When a regular Si-O bond near the interface of Al$_2$O$_3$ on 4H-SiC(0001) (0.0 Å into the amorphous Al2O3 from interface 1, the Si face, (0001), of 4H-SiC against Al2O3, total charge 0, reaction: Si-O + H2 → Si-H + H-O) is calculated with RPBE + transition-state theory with a kT/h prefactor (remark: one path at one site in one model; not checked against measurements), the log10 of the zero-point-corrected forward rate per second (at 125 °C) is -14.8, the log10 of the zero-point-corrected forward rate per second (at 400 °C) is -3.2, the log10 of the zero-point-corrected reverse rate per second (at 125 °C) is 2.0 and the log10 of the zero-point-corrected reverse rate per second (at 400 °C) is 6.7.
When an O vacancy near the interface of HfO2/SiO2 on Si(110) (0.4 Å into the amorphous SiO2 from interface 3, the second interface of SiO2 with HfO2, total charge 0, reaction: Si-Si + H2 → Si-H + H-Si) is calculated with r²SCAN + transition-state theory with a kT/h prefactor (remark: one path at one site in one model; the reactants have a lower arrangement; not checked against measurements), the log10 of the zero-point-corrected forward rate per second (at 125 °C) is -14.0 and the log10 of the zero-point-corrected forward rate per second (at 400 °C) is -2.8.
We ran r²SCAN+rVV10 + transition-state theory with a kT/h prefactor on V_O near the SiO$_2$/4H-SiC interface, polar (0001) and (000-1) faces (2.6 Å into the amorphous SiO2 from interface 2, the C face, (000-1), of 4H-SiC against SiO2, total charge 0, reaction: Si-Si + H2 → Si-H + H-Si) (remark: one path at one site in one model; not checked against measurements) and found that its log10 of the zero-point-corrected forward rate per second (at 125 °C) is -13.4, its log10 of the zero-point-corrected forward rate per second (at 400 °C) is -2.4, its log10 of the zero-point-corrected reverse rate per second (at 125 °C) is -27.1 and its log10 of the zero-point-corrected reverse rate per second (at 400 °C) is -10.5.
When an N dangling bond (backed by two Ga and one Al) near the interface of Si$_3$N$_4$ on the polar faces of Al$_{0.25}$Ga$_{0.75}$N (0.9 Å into the Al0.25Ga0.75N from interface 2, the N face, (000-1), of Al0.25Ga0.75N against Si3N4, total charge 0, reaction: N-H + H′2 → N-H′ + HH′) is calculated with r²SCAN + transition-state theory with a kT/h prefactor (remark: one path at one site in one model; not checked against measurements), the log10 of the zero-point-corrected forward rate per second (at 125 °C) is -12.4, the log10 of the zero-point-corrected forward rate per second (at 400 °C) is -1.8, the log10 of the zero-point-corrected reverse rate per second (at 125 °C) is -12.3 and the log10 of the zero-point-corrected reverse rate per second (at 400 °C) is -1.8.
We ran HSE06 + transition-state theory with a kT/h prefactor on oxygen vacancy near the HfO$_2$/GaN(0001) interface (0.8 Å into the amorphous HfO2 from interface 1, the Ga face, (0001), of GaN against HfO2, total charge +1, reaction: H in the O vacancy → the vacancy + H on a nearby anion) (remark: one path at one site in one model; not checked against measurements) and found that its log10 of the zero-point-corrected forward rate per second (at 125 °C) is -11.5 and its log10 of the zero-point-corrected forward rate per second (at 400 °C) is -1.3.
When a regular Ga-O bond in the near-interface region of SiO$_2$ on the polar surfaces of GaN (0.0 Å into the GaN from interface 1, the Ga face, (0001), of GaN against SiO2, total charge 0, reaction: among the atoms of Ga-O + HF, a step that breaks Ga-O, Ga-F and O-H and forms Ga-F, Ga-O and O-H) is calculated with HISS + transition-state theory with a kT/h prefactor (remark: one path at one site in one model; a more direct path may be much lower; not checked against measurements), the log10 of the zero-point-corrected forward rate per second (at 125 °C) is 6.1, the log10 of the zero-point-corrected forward rate per second (at 400 °C) is 9.1, the log10 of the zero-point-corrected reverse rate per second (at 125 °C) is -2.8 and the log10 of the zero-point-corrected reverse rate per second (at 400 °C) is 3.9.
We ran LC-ωPBE + transition-state theory with a kT/h prefactor on C dangling bond back-bonded to three C atoms near the SiO$_2$/diamond(111) interface (0.7 Å into the diamond from interface 1, total charge 0, reaction: C• + H2O → C-OH + H) (remark: one path at one site in one model; not checked against measurements) and found that its log10 of the zero-point-corrected forward rate per second (at 125 °C) is -28.0, its log10 of the zero-point-corrected forward rate per second (at 400 °C) is -11.0, its log10 of the zero-point-corrected reverse rate per second (at 125 °C) is -1.1 and its log10 of the zero-point-corrected reverse rate per second (at 400 °C) is 4.8.
When an O vacancy near the interface of SiO$_2$ on the polar faces of Al$_{0.25}$Ga$_{0.75}$N (1.1 Å into the amorphous SiO2 from interface 2, the N face, (000-1), of Al0.25Ga0.75N against SiO2, total charge 0, reaction: Si-Si + H2O → Si-OH + H-Si) is calculated with r²SCAN + transition-state theory with a kT/h prefactor (remark: one path at one site in one model; the bonds that change differ from those named; an end point may not be fully relaxed; more than one step, with one saddle converged; the reactants have a lower arrangement; not checked against measurements), the log10 of the zero-point-corrected forward rate per second (at 125 °C) is -7.8 and the log10 of the zero-point-corrected forward rate per second (at 400 °C) is 0.9.
We ran HSE06 + transition-state theory with a kT/h prefactor on a dangling bond on an N atom bonded to two Si, near the Si$_4$O$_5$N$_2$–Si(001) interface (3.7 Å into the amorphous Si4O5N2 from interface 2, total charge +1, reaction: N-H → bare N + H on a nearby anion) (remark: one path at one site in one model; a carrier stays in the bands, so the reacting atoms have another charge; not checked against measurements) and found that its log10 of the zero-point-corrected forward rate per second (at 125 °C) is -23.4 and its log10 of the zero-point-corrected forward rate per second (at 400 °C) is -8.3.
When a Ge dangling bond (backed by two Ge and one O) near the interface of Al2O3 on Ge(001) (0.9 Å into the Ge from interface 1, the upper (001) face of Ge against Al2O3, total charge 0, reaction: Ge-H → bare Ge + H in a nearby bond) is calculated with HISS + transition-state theory with a kT/h prefactor (remark: one path at one site in one model; the bonds that change differ from those named; not checked against measurements), the log10 of the zero-point-corrected forward rate per second (at 125 °C) is -15.6, the log10 of the zero-point-corrected forward rate per second (at 400 °C) is -3.7, the log10 of the zero-point-corrected reverse rate per second (at 125 °C) is -8.2 and the log10 of the zero-point-corrected reverse rate per second (at 400 °C) is 0.7.
When a Si dangling bond (backed by one Ge, one O and one Si) near the interface of HfO2/SiO2 on Si0.75Ge0.25(001) strained to Si (0.6 Å into the Si0.75Ge0.25 from interface 1, the upper (001) face of Si0.75Ge0.25 against SiO2, total charge -1, reaction: Si-H + H in a bond of the channel → bare Si + H2) is calculated with r²SCAN + transition-state theory with a kT/h prefactor (remark: one path at one site in one model; the bonds that change differ from those named; only one step of a longer route, starting from an intermediate; the same calculation in HSE06 missed its lab check), the log10 of the zero-point-corrected forward rate per second (at 125 °C) is 0.4, the log10 of the zero-point-corrected forward rate per second (at 400 °C) is 5.7, the log10 of the zero-point-corrected reverse rate per second (at 125 °C) is 4.6 and the log10 of the zero-point-corrected reverse rate per second (at 400 °C) is 8.2.
We ran r²SCAN + transition-state theory with a kT/h prefactor on a Si dangling bond (backed by two O and one Ge) near the interface of SiO2 on Ge(001) (1.1 Å into the amorphous SiO2 from interface 2, total charge 0, reaction: Si• + HCl → Si-Cl + H) (remark: one path at one site in one model; not checked against measurements) and found that its log10 of the zero-point-corrected forward rate per second (at 125 °C) is 9.0 and its log10 of the zero-point-corrected forward rate per second (at 400 °C) is 10.8.
We ran RPBE + transition-state theory with a kT/h prefactor on an As dangling bond (backed by two Ga and one As) near the interface of Al2O3 on As-terminated GaAs(001) (1.2 Å into the GaAs from interface 1, the upper As-terminated (001) face of GaAs against Al2O3, total charge 0, reaction: As• + H2O → As-OH + H) (remark: one path at one site in one model; the released atom ends up bonded, not free; not checked against measurements) and found that its log10 of the zero-point-corrected forward rate per second (at 125 °C) is 5.0, its log10 of the zero-point-corrected forward rate per second (at 400 °C) is 8.5, its log10 of the zero-point-corrected reverse rate per second (at 125 °C) is 2.1 and its log10 of the zero-point-corrected reverse rate per second (at 400 °C) is 6.7.
We ran r²SCAN + transition-state theory with a kT/h prefactor on a regular La-O bond near the interface of amorphous La2O3 on amorphous HfO2 (0.9 Å into the amorphous HfO2 from interface 1, total charge 0, reaction: La-O + H2 → La-H + H-O) (remark: one path at one site in one model; the H2 is bound to the site; not checked against measurements) and found that its log10 of the zero-point-corrected forward rate per second (at 125 °C) is 7.5, its log10 of the zero-point-corrected forward rate per second (at 400 °C) is 9.9, its log10 of the zero-point-corrected reverse rate per second (at 125 °C) is 10.2 and its log10 of the zero-point-corrected reverse rate per second (at 400 °C) is 11.5.
When missing O atom near the interface of amorphous Hf$_{0.5}$Zr$_{0.5}$O$_2$ with amorphous SiO$_2$ (1.2 Å into the amorphous Hf0.5Zr0.5O2 from interface 1, total charge +2, reaction: H in the O vacancy + H on a nearby anion → the vacancy + H2) is calculated with HISS + transition-state theory with a kT/h prefactor (remark: one path at one site in one model; may include a change elsewhere in the stack; not checked against measurements), the log10 of the zero-point-corrected forward rate per second (at 125 °C) is -3.1, the log10 of the zero-point-corrected forward rate per second (at 400 °C) is 3.7, the log10 of the zero-point-corrected reverse rate per second (at 125 °C) is -1.8 and the log10 of the zero-point-corrected reverse rate per second (at 400 °C) is 4.4.
When an ordinary N atom close to the interface between Si$_3$N$_4$ and the underlying Si(001) (2.3 Å into the amorphous Si3N4 from interface 2, total charge +1, reaction: H in a bond of the channel → H on the interface's N) is calculated with HISS + transition-state theory with a kT/h prefactor (remark: one path at one site in one model; not checked against measurements), the log10 of the zero-point-corrected forward rate per second (at 125 °C) is -18.1, the log10 of the zero-point-corrected forward rate per second (at 400 °C) is -5.2, the log10 of the zero-point-corrected reverse rate per second (at 125 °C) is -12.9 and the log10 of the zero-point-corrected reverse rate per second (at 400 °C) is -2.1.